Formula	Symmetry	System	Method	Remark	Result
PtGe2	Pnnm	(110) surface, 12.7 Å film	WC	-	workfunction 4.30 eV
SnZnSeTe	-	isolated sheet	HISS	doubtful	VBM depth below vacuum 6.64 eV
HfPt4Se10	P-3m1	neutral H interstitial, 45-atom cell, from the pure elements	HSE06+D3(BJ)	doubtful: it includes the strain energy of another functional's geometry	formation energy 0.99 eV
Sc$_3$PdGa$_2$	P4/mmm	(1 0 1) surface plane, 6.3 Å film	r²SCAN	-	surface formation energy 1.59 J m-2
Fe$_5$Co$_2$	R$\bar{3}$m	(0001) surface plane, 11.3 Å film	vdW-DF2	-	workfunction 4.37 eV
Pd$_6$Ag$_5$Bi	Cmmm	(0 1 0) surface plane, 18.7 Å film	r²SCAN	-	surface formation energy 1.27 J m-2
Hf$_2$TaAu	P4/mmm	V$_\text{Ta}^{×}$, 32-atom cell	r²SCAN	-	DOS near E$_F$ (about ±0.4 eV) 0.831 states/eV per atom
ScPtZn	Cmcm	-	r²SCAN	-	DOS near E$_F$ (about ±0.4 eV) 0.457 states/eV per atom
Ga$_6$Al$_2$NP$_7$	Pm	V$_\text{Ga}^{×}$ (site 6 of 6), 32-atom cell	r²SCAN	doubtful: the result may have an error that comes from the set-up or the analysis	average outward movement of the atoms coordinating the defect site 0.329 angstrom
ScZrRuIr	F-43m	-	r2SCAN+SOC	-	volume per atom 17.0 Å³ per atom
Ti$_6$NiAg$_3$Al$_2$	I4mm	-	EAM (force field)	-	bulk modulus B$_0$ 94 GPa
Pd7Cu3	C2/m	neutral Pd vacancy (site 1 of 4), 30-atom cell, Pd-rich	SOGGA	doubtful: it includes the strain energy of another functional's geometry	formation energy 1.79 eV
Mg3CdZn4S8	Cm	Cu substituting for Mg (site 2 of 3), 1 in 6	DFT-LDA	doubtful: the moment doesn't fit the electron count, so bands are partly filled on this k-mesh	net spin magnetisation per cell 0.823 μ_B; maximum local spin moment 0.283 μ_B
Ag3Al5	P4mm	-	HSEsol	-	DOS near E$_F$ (about ±0.4 eV) 0.259 states/eV per atom
ZnGa$_2$Se$_2$S$_2$	P$\bar{4}$2m	-	SevenNet-l3i5 (machine-learned potential)	-	ΔH$_f$ -0.67 eV per atom
CeRhPb	P$\bar{6}$2m	-	HSE	-	computed electronic band gap 0.00 eV
Co$_7$Ag$_3$	Amm2	-	optPBE-vdW	doubtful: it includes the strain energy of another functional's geometry	ΔH$_f$ 0.30 eV per atom
TiRuFeGe	F$\bar{4}$3m	V$_\text{Ge}^{×}$, 32-atom cell	SOGGA	doubtful: the moment doesn't fit the electron count, so bands are partly filled on this k-mesh	net spin magnetisation per cell 2.743 μ_B; maximum local spin moment 0.543 μ_B
LiFePO4	Cmcm	Cr substituting for Fe, 1 in 4	HISS	-	computed energy of the lowest unoccupied state relative to the highest occupied state 4.404 eV; net spin magnetisation per cell 16 μ_B; maximum local spin moment 3.606 μ_B
Ba$_2$MgAg$_3$Sn$_4$	C222	-	HSE	-	DOS near E$_F$ (about ±0.4 eV) 0.362 states/eV per atom
ordered Cd$_{0.75}$Zn$_{0.25}$Se$_{0.5}$Te$_{0.5}$	Pmm2	Ga$_\text{Cd}$ (site 1 of 3), 1 in 12	HSE	-	computed largest E$_g$ near the Fermi energy 1.081 eV; computed energy of the lowest unoccupied state relative to the highest occupied state 0.000 eV
MnNi$_4$Ge	-	slab model of the (100) surface, about 11 Å thick (on the ordered crystal's own axes)	GGA-PBEsol	-	workfunction 4.60 eV
Zr$_3$RuRh$_2$	P$\bar{3}$m1	(10$\bar{1}$0) surface plane, 11.9 Å film	r²SCAN	-	mean nearest-neighbour distance 2.697 angstrom; separation of the film's two opposite outermost atomic planes 10.55 angstrom; minimum interatomic distance 2.575 angstrom
TiPt$_2$Zn$_2$	C2/m	-	HSE	-	computed electronic band gap 0.00 eV
Pd$_3$Te$_2$	R32	-	r²SCAN	-	volume per atom 21.5 Å³ per atom
ScGaAlN$_3$	P6$_3$mc	O$_\text{N}$ (next to 3 Al and 1 Sc), 1 in 18	r2SCAN+D3(BJ)	doubtful: the moment doesn't fit the electron count, so bands are partly filled on this k-mesh	net spin magnetisation per cell 0.789 μ_B; maximum local spin moment 0.108 μ_B
ZrNb$_3$Al$_2$C$_2$	P3m1	(11$\bar{2}$0) surface plane, 7.8 Å film	r2SCAN+rVV10	-	DOS near E$_F$ (about ±0.2 eV) 0.544 states/eV per atom
ordered Ag$_2$Te$_{0.5}$Se$_{2.5}$	I4/m	(1 1 0) surface plane, 12.3 Å film	HSE	doubtful: it includes the strain energy of another functional's geometry	surface formation energy 0.27 J m-2
LaY2Ni4Zn2	C2/m	-	HSEsol	-	DOS near E$_F$ (about ±0.2 eV) 0.519 states/eV per atom
Ba$_2$Zn	I4/mmm	(1 1 0) surface plane, 5.7 Å film	r²SCAN	-	DOS near E$_F$ (about ±0.2 eV) 1.179 states/eV per atom
Zr$_{10}$FeSb$_5$	C2	Sc$_\text{Zr}$ (6-fold site), 1 in 20	optPBE-vdW	-	DOS near E$_F$ (about ±0.4 eV) 0.853 states/eV per atom; spin polarisation near the Fermi level 0.90 %; maximum local spin moment 1.518 μ_B
TaPt$_2$	I4/mmm	(0 0 1) surface plane, 16.8 Å film	HSEsol	-	computed electronic band gap 0.00 eV